First-principles data

hexagonal Hf3Al3C5 (hafnium aluminum carbide) [#194], (10-11) surface plane, outermost layer Hf (out of HfAlC), subsurface Al (out of AlC), C, Al (out of HfAl2), C, C (out of AlC), Al (out of HfAlC), C, Hf, Hf, HfC (out of HfAlC), Al (out of AlC), C, C, HfAl (out of HfAl2), C, C (out of AlC) and HfAlC and, on the other side, outermost layer Al (out of AlC), subsurface C, Al (out of HfAl2), C (out of AlC), Al (out of HfAlC), C, Hf, HfC (out of HfAlC), Al (out of AlC), C, HfAl (out of HfAl2), C, C (out of AlC), AlC (out of HfAlC) and C
functional: r2SCAN
average surface energy of the two slab faces: 2.60 J m-2
mean surface stress (f_xx + f_yy)/2 (tension positive): 2.6 N/m

rhombohedral Sr6Ga5N (strontium gallium nitride) [#167], (0001) surface plane, outermost layer a half layer of Sr, subsurface Ga and, on the other side, outermost layer a half layer of Sr, subsurface 3 Ga
functional: r2SCAN
average surface energy of the two slab faces: 0.87 J m-2
mean surface stress (f_xx + f_yy)/2 (tension positive): 0.6 N/m

hexagonal Tm-Ni-Al compound TmNi2Al3 [#191], (10-10) surface plane, outermost layer 2 Al, subsurface Ni and, on the other side, outermost layer Ni, subsurface Tm
functional: r2SCAN
average surface energy of the two slab faces: 1.80 J m-2
mean surface stress (f_xx + f_yy)/2 (tension positive): 1.2 N/m

Ni3InN [Pm-3m], (111) surface, ending in N over Ni3In and, on the other side, ending in Ni3In over N
functional: r2SCAN
average surface energy of the two slab faces: 1.53 J m-2
mean surface stress (f_xx + f_yy)/2 (tension positive): 2.8 N/m

triclinic Ba13Bi11O36 (barium bismuth oxide) [#2], (212) surface plane, outermost layer Ba4O3 (out of Ba12O10), subsurface O and, on the other side, outermost layer Ba8O7 (out of Ba12O10), subsurface O
functional: r2SCAN
average surface energy of the two slab faces: 0.66 J m-2
mean surface stress (f_xx + f_yy)/2 (tension positive): 0.0 N/m

tetragonal Ba-Pd-Pt-Sn compound BaPdPtSn2 [#129], (101) surface plane, outermost layer 2 Ba, subsurface PdSn and, on the other side, outermost layer PdSn, subsurface PtSn
functional: r2SCAN
average surface energy of the two slab faces: 0.91 J m-2
mean surface stress (f_xx + f_yy)/2 (tension positive): 0.7 N/m

triclinic BaAg2GeSeS3 [#1], (10-1) surface plane, outermost layer a half layer of Ba, subsurface S
functional: r2SCAN+rVV10
average surface energy of the two slab faces: 0.59 J m-2
mean surface stress (f_xx + f_yy)/2 (tension positive): 0.3 N/m

hexagonal La5Ru19P12 (lanthanum ruthenium phosphide) [#189], (21-30) surface plane, outermost layer LaRu, subsurface RuP and, on the other side, outermost layer LaP, subsurface Ru
functional: r2SCAN
average surface energy of the two slab faces: 1.92 J m-2
mean surface stress (f_xx + f_yy)/2 (tension positive): 1.2 N/m